DFT results

## AlAs in F-43m, recoiling Al atom, bonded to 4 As, 144-atom cell at 0 K, kicked about 3° off [110], 38° from pointing at a bonded neighbour, on a line that passes 0.2 Å from the Al atom 4.0 Å ahead, one trajectory after a recoil of 11.9 eV
PBEsol on r2SCAN geometries results
remark: not checked against measurements
trajectory's peak potential energy above that of the defect-free crystal: 8.98 eV